Simulation summary

Formula, System, Functional, Remark, Energy change on desorption [eV]
otherwise bare InAs(110), "reaction CH3* → CH3(g) (desorption of a radical) at a surface In atom, with a bare neighbouring As atom, 1.57 nm² surface cell", rev-vdW-DF2//r2SCAN+rVV10, not checked against measurements, 1.13